DFT results

As measured, VS (P63/mmc) has a density of 4.89 g/cm³ (hexagonal, theoretical density). vanadium(II) sulfide in P63/mmc was studied in r2SCAN meta-GGA, where its mass density equals 4.40 g/cc, its formation energy with respect to competing phases equals -95 meV per atom and its cohesive energy of the solid equals 5.13 eV per atom.

MgZnSnO4 in P4122 was studied in r2SCAN meta-GGA, where its mass density equals 5.64 g/cc, its formation energy with respect to competing phases equals -16 meV per atom and its cohesive energy of the solid equals 4.68 eV per atom.

Sr2NbMoO6 in C2/m was studied in r2SCAN+rVV10, where its mass density equals 5.94 g/cc, its formation energy with respect to competing phases equals 1 meV per atom and its cohesive energy of the solid equals 6.35 eV per atom.

Within r2SCAN+rVV10, Rb2NiO2 in I4/mmm is found to have a mass density of 3.96 g/cc, a formation energy with respect to competing phases of -22 meV per atom and a cohesive energy of the solid of 3.78 eV per atom.

Mg2CdTe3 in P3m1 was studied in r2SCAN+rVV10, where its mass density equals 4.45 g/cc, its formation energy with respect to competing phases equals 2 meV per atom and its cohesive energy of the solid equals 2.94 eV per atom.

Within r2SCAN meta-GGA, PrIr2Zn9 in I41/amd is found to have a mass density of 9.77 g/cc, a formation energy with respect to competing phases of 7 meV per atom and a D(EF) of 0.40 per eV per atom.

Within r2SCAN meta-GGA, Hf2Co3Ni4 in Fmmm is found to have a mass density of 11.26 g/cc, a cohesive energy of the solid of 5.40 eV per atom and a D(EF) of 0.698 per eV per atom.

Within r2SCAN+rVV10, Nb2Se9 in P-1 is found to have a mass density of 5.21 g/cc, a formation energy with respect to competing phases of -6 meV per atom and a cohesive energy of the solid of 4.03 eV per atom.

Within DFT (PBEsol), Ba4BiInO8 in Cmmm is found to have a mass density of 6.99 g/cc and a formation energy with respect to competing phases of -56 meV per atom.

Within r2SCAN+rVV10, Y2Te3 in Fddd is found to have a mass density of 5.36 g/cc, a formation energy with respect to competing phases of -89 meV per atom and a cohesive energy of the solid of 4.91 eV per atom.

Within r2SCAN+rVV10, C4O8N8Cl4 in P21/c is found to have a mass density of 2.16 g/cc, a formation energy with respect to competing phases of 821 meV per atom and a cohesive energy of the solid of 3.97 eV per atom.

In experiments on IrAsSe (pyrite type, Pa-3), the density is 10.97 g/cm³ (298 K, X-ray density). Within r2SCAN meta-GGA, IrAsSe in P213 is found to have a mass density of 10.80 g/cc, a formation energy with respect to competing phases of 8 meV per atom and a cohesive energy of the solid of 4.77 eV per atom.

La2CuSi2 in C2/m was studied in r2SCAN meta-GGA, where its mass density equals 5.81 g/cc, its formation energy with respect to competing phases equals 73 meV per atom, its cohesive energy of the solid equals 4.88 eV per atom and its D(EF) equals 0.45 per eV per atom.

Experiment gives ZrNiSn (F-43m) a density of 7.81 g/cm³ (MgAgAs type, X-ray density, X-ray powder diffraction). zirconium nickel stannide half-Heusler was studied in r2SCAN meta-GGA, where its mass density equals 7.81 g/cc, its formation energy with respect to competing phases equals -204 meV per atom and its cohesive energy of the solid equals 5.29 eV per atom.

Within r2SCAN meta-GGA, AgGa5S8 in F-43m is found to have a mass density of 4.39 g/cc, a formation energy with respect to competing phases of 123 meV per atom and a cohesive energy of the solid of 3.55 eV per atom.

Sr8Y3Cu8CrNb4O32 in P1 was studied in r2SCAN+U, where its mass density equals 5.81 g/cc and its formation energy with respect to competing phases equals 53 meV per atom.

Within r2SCAN meta-GGA, Ca6MoO8 in Fm-3m is found to have a mass density of 3.64 g/cc, a formation energy with respect to competing phases of 34 meV per atom and a cohesive energy of the solid of 5.72 eV per atom.

MnFeCo2 in Fm-3m was studied in r2SCAN meta-GGA, where its mass density equals 8.26 g/cc, its formation energy with respect to competing phases equals 19 meV per atom, its cohesive energy of the solid equals 4.54 eV per atom and its D(EF) equals 0.39 per eV per atom.

Ba3Bi2MgO9 in P-3m1 was studied in r2SCAN+rVV10, where its mass density equals 7.56 g/cc, its formation energy with respect to competing phases equals -29 meV per atom and its cohesive energy of the solid equals 4.88 eV per atom.

Within r2SCAN meta-GGA, Sc3Zr2N4 in R-3m is found to have a mass density of 5.23 g/cc, a formation energy with respect to competing phases of 60 meV per atom, a cohesive energy of the solid of 6.59 eV per atom and a D(EF) of 0.32 per eV per atom.

ilmenite-type magnesium metastannate was studied in r2SCAN meta-GGA, where its mass density equals 5.62 g/cc and its cohesive energy of the solid equals 5.01 eV per atom.

Cs8Cu16PdV7Se32 in P1 was studied in r2SCAN+rVV10, where its mass density equals 5.11 g/cc, its formation energy with respect to competing phases equals 28 meV per atom and its cohesive energy of the solid equals 3.87 eV per atom.

Ni2ZnSi in Fm-3m was studied in r2SCAN meta-GGA, where its mass density equals 7.87 g/cc, its formation energy with respect to competing phases equals 59 meV per atom, its cohesive energy of the solid equals 4.23 eV per atom and its D(EF) equals 0.40 per eV per atom.

Within r2SCAN meta-GGA, Pd4Cu3Si in I4/mmm is found to have a mass density of 10.17 g/cc, a formation energy with respect to competing phases of 31 meV per atom, a cohesive energy of the solid of 4.42 eV per atom and a D(EF) of 0.30 per eV per atom.